Calculated properties

Heusler FeCo2In [Fm-3m], (110) facet, 8.3 Å film; DFT (PBE) (remark: doubtful: it includes the strain energy of another functional's geometry); specific surface energy 1.83 J/m²
InSe [Pnnm], (010) surface, 5.6 Å film; PET-MAD-S 1.6 (machine-learned potential); specific surface energy 0.63 J/m²